Cu2B2SSe3 [C2] by PET-MAD-S 1.6 (machine-learned potential) -> enthalpy of formation -0.27 eV per atom
orthorhombic SnGeAs2Se2 [Pnna, #52] by rVV10 -> enthalpy of formation -0.15 eV per atom
trigonal In2Bi2Se5 [P-3m1, #164] by rVV10 -> enthalpy of formation -0.41 eV per atom
hexagonal FeIn [P6/mmm, #191] by HSE06 -> enthalpy of formation 0.05 eV per atom
trigonal WVSe3Te [P3m1, #156] by rVV10 -> enthalpy of formation -0.42 eV per atom
hexagonal NbPdSi [P-62m, #189] by MACE-MPA-0 (machine-learned potential) -> enthalpy of formation -0.65 eV per atom
tetragonal BaAl2Ge2 [I4/mmm, #139] by HSE06 (remark: doubtful: it includes the strain energy of another functional's geometry) -> enthalpy of formation -0.44 eV per atom
orthorhombic NbTaAl2 [Cmmm, #65] by HSE06 -> enthalpy of formation -0.33 eV per atom
cubic MoSi [P213, #198] by r2SCAN -> enthalpy of formation -0.32 eV per atom
In2AlPSb2 [P3m1] by PBEsol -> enthalpy of formation -0.13 eV per atom
orthorhombic Y2MnRe3Al4C2 [Fmmm, #69] by rMS-RPBEl (remark: doubtful: it includes the strain energy of another functional's geometry) -> enthalpy of formation -0.26 eV per atom
tetragonal BeZnGe2N4 [I-4, #82] by PET-MAD-S 1.6+D3(BJ) (machine-learned potential) -> enthalpy of formation -0.60 eV per atom
LiZrAsO5 [C2/c] by PBEsol -> enthalpy of formation -2.31 eV per atom
monoclinic LuSc2Co3C6 [C2, #5] by r2SCAN+rVV10 -> enthalpy of formation -0.43 eV per atom
TaCu2Al [P4/mmm] by PBEsol -> enthalpy of formation -0.03 eV per atom
cubic ZnIr2S4 [Fd-3m, #227] by r2SCAN -> enthalpy of formation -0.66 eV per atom